DFT results

compound, space group, case, method, remark, result
Ag2Co3Cu, C2/m, -, SCAN+rVV10, -, density of states within about 0.2 eV of the Fermi level 0.509 states/eV per atom; spin polarisation near the Fermi level -49.87 %; largest spin moment on one atom 1.941 μB
La4ScSbSe2, P2/m, -, DFT (r2SCAN), -, lowest optical phonon at the zone centre (negative if imaginary) -98.32 cm⁻¹
Fe5Si, P-62m, +0.5% biaxial strain in the (0001) plane, MACE-MPA-0 (machine-learned potential), -, volume 11.5 Å³ per atom
COS, R3m, +2% biaxial strain in the (10-10) plane, DFT (LDA), doubtful, hole mass (harmonic mean over directions) 2.964 m_e